Calculated properties

NaCaAlF6 [P321] by r²SCAN → Kurtz–Perry effective second-harmonic generation coefficient dKP 0.18 pm/V, max. d_SHG (all polarizations parallel) 0.26 pm/V, Miller δ 0.234 pm/V